Computed values

With HSE06, we obtain for Ca<sub>2</sub>AuZn<sub>3</sub> [R-3m] a formation enthalpy of -0.37 eV atom⁻¹.
With optB86b-vdW, we obtain for Pb<sub>2</sub>MgSn<sub>2</sub>S<sub>5</sub> [R-3m] (remark: doubtful: it includes the strain energy of another functional's geometry) a formation enthalpy of -0.80 eV atom⁻¹.
With AM05, we obtain for In<sub>6</sub>Sb<sub>2</sub>Se<sub>3</sub>S [Amm2] a DOS within ~0.4 eV of E<sub>F</sub> of 0.333 states/eV per atom.
Calculations on Hf<sub>2</sub>Ti<sub>2</sub>O [P4/mmm] (lattice parameters set to Hf<sub>2</sub>Zr<sub>2</sub>O values) with r2SCAN yield a mean nearest-neighbor separation of 2.439 Å and an avg. NN distance at the Ti site (2 neighbors) of 2.279 Å.
Calculations on K<sub>2</sub>Au<sub>2</sub>SeS<sub>3</sub> [Amm2] with r2SCAN+D3(BJ) (remark: doubtful: it includes the strain energy of another functional's geometry) yield a mixing energy relative to KAuSe<sub>2</sub> and KAuS<sub>2</sub> in the P4/mbm structure of 3.875 meV per atom.
With AM05, we obtain for MgHfN<sub>2</sub> [I4<sub>1</sub>/amd] (remark: doubtful: it includes the strain energy of another functional's geometry) a formation enthalpy of -1.68 eV atom⁻¹.
Calculations on LaScSe2O2 [Aea2] with PBEsol yield a formation enthalpy of -2.46 eV atom⁻¹.
With r2SCAN, we obtain for Sn<sub>4</sub>Se<sub>5</sub> [I4/m] a DOS within ~0.2 eV of E<sub>F</sub> of 0.459 states/eV per atom, an arithmetic mean of the Voigt and Reuss shear moduli of 18.79 GPa, an E<sub>VRH</sub> of 49.40 GPa, an elastic stiffness c11 of 80.97 GPa, an elastic stiffness c12 of 26.33 GPa and an elastic stiffness c13 of 24.36 GPa.
With MACE-MPA-0 (machine-learned potential), we obtain for TaMoRu₂Au₂ [No. 38] (remark: doubtful: the cell and its end members may not have kept one structure) a mixing energy relative to TaRuAu and MoRuAu in the I4mm structure of 16.57 meV per atom.
Calculations on K<sub>2</sub>BeGeTe<sub>4</sub> [I-4] (+3% equibiaxial strain in (001)) with r2SCAN yield a unit cell dimension a of 7.988 Å, a lattice constant c of 8.674 Å, a density of 4.022 g/cm3, a mean nearest-neighbor separation of 2.787 Å, a min. Te–1NN distance of 2.478 Å and a largest Te–ligand distance in the first coordination shell of 2.638 Å.
Calculations on ZrTa2C2 [Immm] with r2SCAN yield a unit cell dimension a of 3.236 Å, a unit cell dimension b of 4.338 Å, a lattice constant c of 9.935 Å, a density of 11.36 g/cm3 and a mean nearest-neighbor separation of 2.206 Å.
With optB88-vdW, we obtain for half-Heusler HfPtGe (uniaxial strain ∥ [001]: +3.6%, transverse dimensions constant) a strain-induced change in total energy of 15.40 meV per atom and a uniaxial stress σ (positive in tension) of 6.723 GPa.
Calculations on Li<sub>2</sub>RaGeSe<sub>4</sub> [I-42m] (+1.6% equibiaxial strain in (001)) with HSE06 yield a strain perpendicular to the (001) plane of -1.585 %.
Calculations on Mg<sub>5</sub>ZnO<sub>6</sub> [P-3m1] (under 5 GPa pressure) with r2SCAN yield a ΔV/V<sub>0</sub> of -2.673 %.
Calculations on LaAg<sub>2</sub>Al<sub>2</sub> [I4/mmm] (+0.75% equibiaxial strain in (110)) with SCAN+rVV10 yield a DOS within ~0.2 eV of E<sub>F</sub> of 0.582 states/eV per atom, a strain-induced change in total energy of 0.856 meV per atom and an avg. in-plane stress (+ = tension) of 0.837 GPa.
Calculations on ZrRu<sub>2</sub>N<sub>3</sub> [P4/mmm] with r2SCAN yield a density of 8.704 g/cm3, a mean nearest-neighbor separation of 2.143 Å, a unit cell dimension a of 3.129 Å, a lattice constant c of 13.07 Å and an avg. NN distance at the Ru site (6 neighbors) of 2.192 Å.
With PBEsol, we obtain for Ca<sub>3</sub>HfZr<sub>2</sub>Sb<sub>6</sub> [Cm] a mean atomic volume of 27.5 Å³ per atom.
Calculations on ordered Ca<sub>0.8</sub>Ba<sub>0.2</sub>Te [I4/mmm] with r2SCAN yield a lowest zone-centre optic mode frequency (negative when imaginary) of 32.48 cm^-1, a mean high-frequency relative permittivity of 5.781 and an orientationally averaged refractive index in the long-wavelength limit of 2.404.
With r2SCAN, we obtain for Cd<sub>3</sub>Zn<sub>2</sub>Se<sub>2</sub>Te<sub>3</sub> [R3m] a mean atomic volume of 29.9 Å³ per atom.
With r2SCAN+SOC, we obtain for LaNb<sub>2</sub>Ru<sub>3</sub> [P4/mmm] a mean atomic volume of 18.0 Å³ per atom.
With r2SCAN+D3(BJ), we obtain for InAl<sub>2</sub>P<sub>3</sub> [Pmn2<sub>1</sub>] (remark: doubtful: it includes the strain energy of another functional's geometry) a formation enthalpy of -0.59 eV atom⁻¹.
Calculations on Ga7P6Sb [R3m] (on the lattice of In7P6Sb) with LDA yield a computed E<sub>g</sub> of 0.00 eV.
Calculations on WMoGeSi<sub>3</sub> [P4/mmm] with r2SCAN yield a DOS within ~0.4 eV of E<sub>F</sub> of 0.105 states/eV per atom.
With HISS, we obtain for CaFeOS [P21] (-1.2% biaxial strain in the (100) plane) a net magnetic moment μ of 0.00 μB/atom.
Calculations on In<sub>4</sub>AlAs<sub>4</sub>Sb [R3m] with PET-MAD-S 1.6+D3(BJ) (machine-learned potential) yield an arithmetic mean of the Voigt and Reuss shear moduli of 24.14 GPa, an E<sub>VRH</sub> of 63.33 GPa, an elastic stiffness c11 of 94.37 GPa, an elastic stiffness c12 of 39.94 GPa, an elastic stiffness c13 of 33.62 GPa and an elastic stiffness c33 of 101.0 GPa.
Calculations on AgBa<sub>2</sub>TlI<sub>6</sub> [R3] with r2SCAN yield a mean atomic volume of 46.9 Å³ per atom.
With PBEsol, we obtain for Ag2AlBS4 [I-4] (+1.5% biaxial strain in the (001) plane) an ε(0) of 9.3.
With PBEsol, we obtain for SrPdAg4 [P-6m2] (remark: without LO-TO splitting) a highest phonon wavenumber at q = 0 (without LO–TO splitting) of 215 cm^-1.
Calculations on Ti<sub>2</sub>ZnN [R-3m] with PBEsol yield an orientation-averaged ρλ product of 10.89 10⁻¹⁶ Ω m², a basal-plane ρλ of 10.30 10⁻¹⁶ Ω m², a c-axis resistivity–mean free path product of 12.31 10⁻¹⁶ Ω m², a Poisson's ratio (Hill) of 0.281, an aggregate compressional wave velocity V<sub>P</sub> of 6.646 km s⁻¹ and an isotropic aggregate V<sub>S</sub> of 3.669 km s⁻¹.
With GFN1-xTB (tight binding), we obtain for InAl<sub>2</sub>P<sub>2</sub>As [I-4m2] a bulk modulus of 68 GPa.
As measured, Nb2C (phase not stated) has a formation enthalpy of -45.4 kcal/mol (298 K). Calculations on β-diniobium carbide [P-31m] with r2SCAN yield a formation enthalpy of -0.61 eV atom⁻¹.
Calculations on Mg3SnS4 [P4/mmm] with HSE06 yield a mean atomic volume of 19.6 Å³ per atom.